DFT results

[r2SCAN meta-GGA] monoclinic CoV₂Se₄ (#12): r2SCAN BTE mean free path Λ_50 at 50% thermal conductivity accumulation at 300 K = 16.0 nm, four-phonon scattering fraction for heat-carrying modes at 300 K from the Boltzmann transport equation with r2SCAN = 9.8 %
[r2SCAN+rVV10] orthorhombic AlSi₄C₄N (#31): r2SCAN BTE mean free path Λ_50 at 50% thermal conductivity accumulation at 300 K = 386.5 nm, r2SCAN-BTE orientationally averaged lattice thermal conductivity at 300 K in the isotopically pure limit = 313.16 W m-1 K-1, four-phonon scattering fraction for heat-carrying modes at 300 K from the Boltzmann transport equation with r2SCAN = 1.5 %
[r2SCAN+rVV10] monoclinic ordered Sn₀.₅Ge₀.₅Te (#10): r2SCAN BTE mean free path Λ_50 at 50% thermal conductivity accumulation at 300 K = 50.4 nm, four-phonon scattering fraction for heat-carrying modes at 300 K from the Boltzmann transport equation with r2SCAN = 7.2 %
[r2SCAN meta-GGA] orthorhombic Rb₁₀Cu₂Cd₃Sn₃Sb₂ (#63): r2SCAN BTE mean free path Λ_50 at 50% thermal conductivity accumulation at 300 K = 7.0 nm, r2SCAN-BTE orientationally averaged lattice thermal conductivity at 300 K in the isotopically pure limit = 0.44 W m-1 K-1, four-phonon scattering fraction for heat-carrying modes at 300 K from the Boltzmann transport equation with r2SCAN = 15.0 %
[r2SCAN meta-GGA] fergusonite gadolinium niobate: r2SCAN BTE mean free path Λ_50 at 50% thermal conductivity accumulation at 300 K = 18.9 nm, four-phonon scattering fraction for heat-carrying modes at 300 K from the Boltzmann transport equation with r2SCAN = 8.8 %, r2SCAN lattice thermal conductivity to linear CTE ratio κ_L/α at 300 K = 0.44 MW/m
[r2SCAN meta-GGA] monoclinic Gd₅Ru₂O₁₂ (#12): r2SCAN BTE mean free path Λ_50 at 50% thermal conductivity accumulation at 300 K = 74.5 nm, four-phonon scattering fraction for heat-carrying modes at 300 K from the Boltzmann transport equation with r2SCAN = 3.0 %, r2SCAN gain in phonon thermal conductivity at 300 K with all elements monoisotopic = 1.7 %
[r2SCAN+rVV10] monoclinic RbSr₁₀SnSb₉ (#9): r2SCAN BTE mean free path Λ_50 at 50% thermal conductivity accumulation at 300 K = 18.9 nm, four-phonon scattering fraction for heat-carrying modes at 300 K from the Boltzmann transport equation with r2SCAN = 7.0 %
[r2SCAN meta-GGA] monoclinic GdLu₃O₆ (#6): r2SCAN BTE mean free path Λ_50 at 50% thermal conductivity accumulation at 300 K = 41.3 nm, four-phonon scattering fraction for heat-carrying modes at 300 K from the Boltzmann transport equation with r2SCAN = 11.6 %